At the r²SCAN level, CsV3O6(SeO3)(TeO3) [P63] shows a largest longitudinal piezoelectric stress coefficient of 0.51 C/m², a largest longitudinal piezoelectric strain coefficient of 6.2 pC/N, a largest longitudinal piezoelectric voltage coefficient of 66.0 mV m/N, a largest piezoelectric shear coefficient of 8.2 pC/N, a hydrostatic piezoelectric coefficient of 12.1 pC/N and a largest coupling of a longitudinal thickness vibration of 4.6 %.
At the GGA-PBEsol level, BeGeF4 [Pmn21, #31] shows a largest longitudinal piezoelectric stress coefficient of 0.59 C/m², a largest longitudinal piezoelectric strain coefficient of 20.1 pC/N, a largest longitudinal piezoelectric voltage coefficient of 349.5 mV m/N, a largest piezoelectric shear coefficient of 37.4 pC/N, a hydrostatic piezoelectric coefficient of 19.8 pC/N and a largest coupling of a longitudinal thickness vibration of 14.3 %.
At the GGA-PBEsol level, ZrO(SO4) [I-4m2] shows a largest longitudinal piezoelectric stress coefficient of 1.32 C/m², a largest longitudinal piezoelectric strain coefficient of 10.4 pC/N, a largest longitudinal piezoelectric voltage coefficient of 32.2 mV m/N, a largest piezoelectric shear coefficient of 18.5 pC/N, a hydrostatic piezoelectric coefficient of 0.0 pC/N and a largest coupling of a longitudinal thickness vibration of 2.4 %.
At the GGA-PBEsol level, LaZrTaO6 [P321, #150] shows a largest longitudinal piezoelectric stress coefficient of 0.32 C/m², a hydrostatic piezoelectric coefficient of 0.0 pC/N, a largest coupling of a longitudinal thickness vibration of 0.2 %, a largest coupling of a shear thickness vibration of 1.2 %, a largest transverse coefficient e31,f of a clamped film of 0.79 C/m² and a largest harvesting figure e31,f²/ε of 2.5 GPa.
At the r²SCAN level, potassium tetraperoxoniobate [I-42m, #121] shows a largest longitudinal piezoelectric stress coefficient of 0.38 C/m², a largest transverse coefficient e31,f of a clamped film of 0.88 C/m² and a hydrostatic piezoelectric coefficient of 0.0 pC/N.
According to r²SCAN, Na7(HPO4)2(PO4) [Pc, #7] has a largest longitudinal piezoelectric stress coefficient of 0.93 C/m², a largest longitudinal piezoelectric strain coefficient of 15.8 pC/N, a largest longitudinal piezoelectric voltage coefficient of 215.9 mV m/N, a largest piezoelectric shear coefficient of 27.6 pC/N, a hydrostatic piezoelectric coefficient of 5.6 pC/N and a largest coupling of a longitudinal thickness vibration of 14.4 %.
At the r²SCAN level, Cs2LiNbS4 [C2, #5] shows a largest longitudinal piezoelectric stress coefficient of 0.20 C/m², a hydrostatic piezoelectric coefficient of 2.0 pC/N and a least principal strain coefficient in a field along the polar axis of -4.1 pC/N.